Calculated properties

Formula & Symmetry & Functional & Result \\
\hline
Mo2Si & P-62m & r²SCAN & crystallographic density D_x 8.352 g/cc; ⟨d_NN⟩ 2.532 Å; lattice parameter a 6.894 Å; unit-cell parameter c 3.188 Å; average distance from the Mo site to the atoms in its nearest-neighbour shell 2.758 Å \\
YSc2BN4 & Pmmm & r²SCAN & crystallographic density D_x 4.628 g/cc; ⟨d_NN⟩ 2.095 Å; lattice parameter a 3.035 Å; lattice constant b 4.725 Å; unit-cell parameter c 6.146 Å; average distance from the B site to its 6 nearest neighbors 2.096 Å \\